Simulation summary

trigonal SrZnVF6 (P312) by r²SCAN+U => mean on-site force constant Φ_ii of Sr 121 N/m, mean on-site force constant Φ_ii of Zn 181 N/m, mean on-site force constant Φ_ii of V 267 N/m, mean on-site force constant Φ_ii of F 100 N/m
orthorhombic Gd3SbO7 (Cmcm) by r2SCAN meta-GGA => Sb–O nearest-neighbor distance 1.97 Å, Gd–O nearest-neighbor distance 2.23 Å
monoclinic BaVS3 (Cc), temp. 600 K by r2SCAN meta-GGA => median phonon group velocity (heat-carrying modes, minimum-κ direction) 1.5 km s⁻¹, median τ of heat-carrying phonons along the direction of lowest κ 3.7 ps
rhombohedral Ti2Ru3As2 (R3m), temp. 300 K by r2SCAN meta-GGA => lattice thermal conductivity κ_L 11 W/mK, lattice thermal conductivity κ_l in the absence of isotopic disorder 12 W/mK, lattice thermal conductivity at a grain size of 100 nm 7.7 W/mK, phononic thermal diffusivity 4.4 mm²/s, isochoric heat capacity Cv 2.53 MJ/(m³ K), anharmonic linewidth/frequency (heat-capacity-weighted, %) 0.52
orthorhombic Sr2TaO3N (Cmcm) by r2SCAN meta-GGA (remark: has imaginary modes; without LO-TO splitting) => highest-frequency Γ mode without LO–TO splitting 994 1/cm
rhombohedral Sc2Se3 (R-3m) by r²SCAN+rVV10 => mean vibrational wavenumber of the Sc sublattice 204 1/cm, mean vibrational wavenumber of the Se sublattice 142 1/cm
rhombohedral BaZr(BO3)2 (R-3), B 1s core level by HSE06 hybrid DFT => VBM-referenced binding energy (BE) 188.11 eV
rhombohedral Rb3K2AuBi2 (R-3m) by r²SCAN+rVV10 => √⟨u²⟩ per Cartesian component for Rb at 0 K 0.062 Å, √⟨u²⟩ per Cartesian component for K at 0 K 0.069 Å, √⟨u²⟩ per Cartesian component for Au at 0 K 0.044 Å, √⟨u²⟩ per Cartesian component for Bi at 0 K 0.043 Å
hexagonal KAs4O6I (P6/mmm), temp. 300 K by r²SCAN+rVV10 => 50% thermal conductivity accumulation frequency 106 1/cm, 90% thermal conductivity accumulation frequency 226 1/cm
triclinic Ca(PF6)F (P-1) by r2SCAN meta-GGA => enthalpy of formation -3.30 eV per atom
rhombohedral Ti2FeNiSb2 (R3m) by r2SCAN meta-GGA => longitudinal e_max 1.66 C m⁻², effective d_33 along the optimum direction 11.3 pC/N, max. piezo charge constant d (shear mode) 20.1 pC/N, unsigned hydrostatic piezo coefficient d_h 1.3 pC/N, maximum longitudinal piezoelectric voltage coefficient 36.8 mV m/N, maximum piezoelectric coupling k² for the thickness mode 3.9 %
orthorhombic KAsO2 (Pbcm), temp. 300 K by r2SCAN meta-GGA => 50% thermal conductivity accumulation frequency 58 1/cm, 90% thermal conductivity accumulation frequency 320 1/cm